## TlTaW2Te6 (P-62m)
G0W0 with spin-orbit coupling results
theoretical Eg: 0.69 eV

## PbP₂N₄ (Ama2)
HSE results
theoretical Eg: 3.45 eV

## Na₂PO₃ (C2/m)
HSE results
theoretical Eg: 6.20 eV

## CdAsP (I212121)
HSE results
theoretical Eg: 1.15 eV

## Hf3Ni3AlGeAs (C2221)
r²SCAN results
theoretical Eg: 0.64 eV

## AuGaTe2 (I-42d)
HSE06+D3 results
theoretical Eg: 0.46 eV

## zinc-blende Ge₀.₅Si₀.₅
HSE06+D3 results
theoretical Eg: 1.05 eV
expt.: Ge0.5Si0.5 (alloy, amorphous): optical gap 1.43 eV (film, hydrogenated a-Si,Ge:H, about 50 at.% Ge, magnetron sputtered, Tauc plot)

## RuMo₂Se₄ (P1̄)
G0W0 with spin-orbit coupling results
theoretical Eg: 0.93 eV
expt.: RuMo2Se4 (Chevrel phase, R-3): band gap 1.3 eV